compound, system, theory, remark, result
a-SiO2 functionalized with OH at 4.1 groups/nm², "C atom (in a molecule with no bond to the surface; bonded to 3 H and Si; one of 6 alike) of intact adsorbed SiMe3(NHSiMe3), coverage 0.69 per nm²", r2SCAN on r2SCAN+rVV10 geometries, "one small patch, and a learned potential made the glass; the surface is metastable, as it has a lower form", "ground-state QTAIM charge of C -0.79 e; QTAIM charge of C in the presence of the core hole, including the hole's charge -1.41 e; Bader electron gain ΔN of the adsorbate in response to core ionization (overestimates the transferred charge) 0.04; highest minus lowest initial-state C 1s core-level shift (CLS) among like atoms 0.29 eV"
layered hexagonal (held flat) AlN with Zn on 4.17% of the cation sites and V on 2.08% of the cation sites, "stress-free, one quasi-random Al45Zn2VN48 cell", r2SCAN+rVV10, the same calculation in HSE06 missed its lab check, calculated E_g (counting any defect levels) 0.8 eV